{"formula": "ScZrRuZn", "sg": "P4mm, #99", "xc": "r2SCAN", "mean Sc Bader volume [Å^3]": 11.1, "mean Zr Bader volume [Å^3]": 14.5, "mean Ru Bader volume [Å^3]": 24.0, "mean Zn Bader volume [Å^3]": 21.4}